* scission of surface-bound CCHCHC(C)CHC into surface-bound CCHCHCCHC and a carbon adatom on Rh(111): RPBE//rev-vdW-DF2 (remark: the saddle has no imaginary mode on a rigid slab; the barrier may be too low, as DFT didn't follow the whole path) activation barrier relative to the adsorbed reactant 1.22 eV
* bond scission of adsorbed CH₂C(C)CH₂ that gives CH₂C(C)CH* and H* on ruthenium (0001): optB88-vdW//rev-vdW-DF2 (remark: the same calculation in rev-vdW-DF2 missed its lab check) activation barrier relative to the adsorbed reactant 0.74 eV
* bond scission of adsorbed CCHCH₂CCCHCHC that gives CCHCHCCCH₂CC* and H* on iridium (211): optB88-vdW//rev-vdW-DF2 (remark: the same calculation in rev-vdW-DF2 missed its lab check) activation barrier relative to the adsorbed reactant 0.84 eV
* bond scission of adsorbed CHCHCCHO that gives CHCHCCO* and H* on copper (111): RPBE//rev-vdW-DF2 activation barrier relative to the adsorbed reactant 0.87 eV
* SiCl₂F(a) → SiClF(a) + Cl(a) on the Si-terminated (112) face of the tetragonal polymorph of WSi₂: r2SCAN+rVV10//rev-vdW-DF2 (remark: the same calculation in rev-vdW-DF2 missed its lab check; the saddle has no imaginary mode on a rigid slab; the surface itself rearranges) activation barrier relative to the adsorbed reactant 0.13 eV
* Ti(NH₃)Cl₂* dissociation to Ti(NH₃)Cl* + Cl* on the TiN(100) surface exposing both N and Ti: r2SCAN+rVV10//rev-vdW-DF2 (remark: the same calculation in rev-vdW-DF2 missed its lab check; the top lies below the separated reactants or products) activation barrier relative to the adsorbed reactant 1.07 eV
* bond scission of adsorbed MoHOF₃ that gives MoOF₃* and H* on molybdenum (110): optB88-vdW//rev-vdW-DF2 (remark: the same calculation in rev-vdW-DF2 missed its lab check) activation barrier relative to the adsorbed reactant 0.27 eV
* the reaction Al(CH3CH(CH2)CH3)Br* → Al(CH3CH(CH2)CH3)* + Br* on Al/Sc-terminated Al3Sc(111): rev-vdW-DF2 (remark: this method missed its lab check) activation barrier relative to the adsorbed reactant 0.11 eV
* acetylacetonate release SiI₂OC(CH₃)(CHC(CH₃)(O))* → acac* + SiI₂* on mixed Ni/Si-terminated NiSi(111), acac: acetylacetonate: rev-vdW-DF2 (remark: this method missed its lab check) activation barrier relative to the adsorbed reactant 0.80 eV
* the reaction CH2NH2* → CH2* + NH2* on Si-terminated ZrSi2(021) (axes c < a < b): optB88-vdW//rev-vdW-DF2 (remark: the same calculation in rev-vdW-DF2 missed its lab check) activation barrier relative to the adsorbed reactant 1.59 eV
* elementary step CH₃OH* + * → CH₃* + OH* on Si-terminated CoSi₂(111): RPBE//rev-vdW-DF2 activation barrier relative to the adsorbed reactant 1.07 eV, ETS relative to the gas-phase reactant 1.02 eV
* bond scission of adsorbed CH₃I that gives CH₃* and I* on cobalt (0001): optB88-vdW//rev-vdW-DF2 (remark: the same calculation in rev-vdW-DF2 missed its lab check) activation barrier relative to the adsorbed reactant 0.37 eV, ETS relative to the gas-phase reactant -0.56 eV
* the reaction SiClN(CH3)2* → N(CH3)2* + SiCl* on Ru/Si-terminated CsCl-type RuSi(110): rev-vdW-DF2 (remark: this method missed its lab check) activation barrier relative to the adsorbed reactant 1.08 eV
* splitting of adsorbed Al(CH₃CH(CH₂)CH₃)2Cl into surface-bound Al(CH₃CH(CH₂)CH₃)2 and one chlorine adatom on the aluminum-terminated (100) face of RuAl: RPBE//rev-vdW-DF2 activation barrier relative to the adsorbed reactant 0.37 eV, ETS relative to the gas-phase reactant -0.09 eV
* the reaction Si3H8* → SiH3SiHSiH3* + H* on Si-terminated Mo3Si(110): r2SCAN+rVV10//rev-vdW-DF2 (remark: the same calculation in rev-vdW-DF2 missed its lab check; it probably has a faster way to split) activation barrier relative to the adsorbed reactant 0.39 eV, ETS relative to the gas-phase reactant -1.87 eV
* the reaction Al(CH3)F2* → Al(CH3)F* + F* on Al-terminated Al3Ta(110): RPBE//rev-vdW-DF2 (remark: the top lies below the separated reactants or products) activation barrier relative to the adsorbed reactant 0.63 eV, ETS relative to the gas-phase reactant -0.79 eV
* the reaction SiCl3* → SiCl2* + Cl* on Si-terminated hexagonal MoSi2(10-11): RPBE//rev-vdW-DF2 (remark: the saddle is mainly another motion than the bond's breaking) activation barrier relative to the adsorbed reactant 0.38 eV
* the reaction HCO* → CO* + H* on Si-terminated PtSi(011) (axes b < a < c): RPBE//rev-vdW-DF2 activation barrier relative to the adsorbed reactant 0.52 eV
* the reaction TiI4* → TiI3* + I* on Si-terminated C54-TiSi2(111) precovered with 10.3 Cl per nm², 1.36 nm² cell: rev-vdW-DF2 (remark: this method missed its lab check on clean surfaces' barriers; the surface itself rearranges; the layer rearranges into a lower form than its reference; it may split as it lands; the layer has a lower arrangement that the search missed; counts from the reactant's rearranged layer; the top may be too high, as its layer is in a higher form than the reactant's; may include a further rebuilding of the surface) activation barrier relative to the adsorbed reactant 1.41 eV
* the reaction Ti(N(CH3)2)2* → Ti(CH3NCH2)(N(CH3)2)* + H* on Al-terminated Al3Ti(110): optB88-vdW//rev-vdW-DF2 (remark: the same calculation in rev-vdW-DF2 missed its lab check; the barrier may be too low, as DFT didn't follow the whole path) activation barrier relative to the adsorbed reactant 0.50 eV
* bond scission of adsorbed CH₃CH₂C(O)CHCHCHCH that gives CH₃CHC(O)CHCHCHCH* and H* on nickel (111): rev-vdW-DF2 (remark: this method missed its lab check) activation barrier relative to the adsorbed reactant 0.39 eV
* surface reaction Ta(NH₂)Cl₄* → TaCl₄* + NH₂* on the N termination of ε-phase TaN(101̄1): RPBE//rev-vdW-DF2 (remark: a bond is so stretched that an adsorbate may be little more than its pieces) activation barrier relative to the adsorbed reactant 0.12 eV
* C₂H₆* dissociation to C₂H₅* + H* on the CoSi(100) surface exposing both Co and Si: RPBE//rev-vdW-DF2 (remark: the reactant is unbound in this method, so this means little) activation barrier relative to the adsorbed reactant 0.85 eV
* reaction AlH3(N(CH3)3)* → AlH3* + N(CH3)3* on Al/Ni-terminated NiAl(110) precovered with 8.5 CO per nm², 0.94 nm² cell: optB88-vdW//rev-vdW-DF2 (remark: the same calculation in rev-vdW-DF2 missed its lab check on clean surfaces' barriers; only an estimate, as no saddle converged) activation barrier relative to the adsorbed reactant 1.31 eV, ETS relative to the gas-phase reactant 0.39 eV